1. MnNi₆Ge (P4/mmm), element: Ni, temperature: 1200, vacancies: 2: PET-OMat, by classical dynamics log₁₀ of the nickel self-diffusion coefficient (or its upper limit) from molecular dynamics with a universal machine-learning potential at 1200 K with 2% of Ni sites vacant -7.46 cm²/s, activation energy for Ni diffusion with 2% Ni vacancies from MD with a universal potential 1.05 eV